{"compound": "Fe3O4", "space_group": "I4_1/amd", "method": "r2SCAN+U", "theoretical density [g/cm³]": 5.02, "experiment": "Fe3O4 (inverse spinel, Fd-3m): density = 5.2 g/cm³"}
{"compound": "Pb2Cu5O8", "space_group": "Imm2", "method": "r2SCAN", "theoretical density [g/cm³]": 6.93, "energy relative to competing phases [meV/atom]": 63, "energy of cohesion [eV/atom]": 4.00}